Calculated properties

* isolated slab with 4 metal-atom layers built from bulk P21/c Hf₀.₅Zr₀.₅O₂ in the (110) orientation, bare, with alternating planes of hafnium and zirconium: one-shot HSE06 on r²SCAN+rVV10 orbitals and geometries (remark: this method missed its lab check; the k-mesh can miss a band edge) E_vac − E_VBM(bulk) averaged over both surfaces 6.94 eV
* Si-terminated TiSi(210) (lattice constants b < c < a) with adsorbed SiBrI: RPBE//rev-vdW-DF2 (remark: the same calculation in rev-vdW-DF2 missed its lab check) formation energy relative to HBr(g), SiH₄(g), HI(g) and H₂(g) -1.82 eV
* surface reaction MoO₂(NH)Cl(ads) → MoO₂Cl(ads) + NH(ads) on Mo/N-terminated β-Mo₂N(001): RPBE//rev-vdW-DF2 (remark: the program warned about an electronic state) transition-state energy relative to the adsorbed reactant 1.02 eV
* hexagonal La₂O₃ [#164], vacancy–Zr complex (Vac_La–Zr_La), in the lowest-energy configuration along its migration path: r2SCAN (remark: a rival form or path lies close; not checked against measurements) lowest eigenvalue of the elastic dipole tensor in charge state -2, with the Fermi level at the VBM (positive for lattice expansion) -5.2 eV, intermediate principal value of the force dipole tensor (elastic dipole, positive for dilation of the crystal) in the -2 charge state, E_F at the valence band top -1.5 eV, maximum eigenvalue of the elastic dipole tensor P_ij for q = -2 and E_F = E_VBM (positive = expansive) 2.4 eV
* OH-terminated amorphous Al₂O₃ (7.2 OH nm⁻²), reaction [C6H6N]* + GaMe3 → Me* + [C6H6N]GaMe2 (GaMe3 = trimethylgallium) at a full inhibitor layer of aniline (bound by aniline + OH* → C6H6N* + H2O; 4.5 per nm²), 1.11 nm² slab cell, gas phase at 10 Pa: transition-state theory on HSE06-D3(BJ)//r²SCAN+rVV10 (remark: not checked against measurements; from a constrained structure, not a true saddle; one patch of a glass that a learned potential made; the slab has a lower form; with estimated vibrations) log10 of the site-normalised net rate (s⁻¹) at 150 °C, parallel reactions not considered -30.7, log10 of the site-normalised net rate (s⁻¹) at 250 °C, parallel reactions not considered -25.5, log10 of the site-normalised net rate (s⁻¹) at 350 °C, parallel reactions not considered -21.9
* gas-phase reaction NbCl5(SMe2) → NbCl5 + Me2S: PBE0-D3(BJ) (remark: not checked against measurements) BDE at 298 K 85.7 kJ mol⁻¹, ΔS of reaction at T = 298 K and p = 1 bar 162 J/(mol K)
* O solute at the CSL-matched Cu(111)‖Ru(0001) interface, one solute per 0.72 nm² of interface, lattice-matched at 13:12 surface cells with a 16.1° twist, mismatch strain of -2.7% and -2.7% taken up by Ru: r2SCAN (remark: not checked against measurements; an idealized interface, with no sites tried inside the Ru) E_seg,min (from a bulk Cu interstitial site, negative if bound) -0.81 eV
* surface step MoF₅* + B* → MoF₄* + BF* on an Mo(110) slab carrying 23.2 preadsorbed B atoms per nm², 1.12 nm² of surface per periodic cell: optB88-vdW//rev-vdW-DF2 (remark: this method puts whole depositions too far uphill; a ligand has nearly left the adsorbed molecule; an adsorbed state may be short-lived) ΔE_r (each adsorbed species calculated separately) -1.23 eV